Simulation summary

| Crystal | Space group | System | Functional | Remark | Surface energy [J/m^2] |
|---|---|---|---|---|---|
| PdNiF2 | R-3m | (11-20) surface, 4.3 Å film | PBEsol | - | 0.67 |
| monoclinic Sc2Zr3Ni2 | C2/m, No. 12 | (001) facet, 15.0 Å thick film | PBEsol | - | 1.96 |
| monoclinic Ba3LaS4 | P2/c, No. 13 | (110) facet, 11.1 Å thick film | r²SCAN | - | 0.62 |
| rhombohedral LiVSe2 | R3m, No. 160 | (11-20) facet, 13.4 Å thick film | SCAN+rVV10 | doubtful: it includes the strain energy of another functional's geometry | 0.88 |